Calculated properties

K4MgU3N8 (R-3m) / r²SCAN / in-plane electron effective mass m*ab 2.7 m_0 / effective mass of electrons along the crystallographic c axis 3.4 m_0
Ag1 Ba1 C2 O6 (C2/c) / HSE06 / computed energy band gap 1.57 eV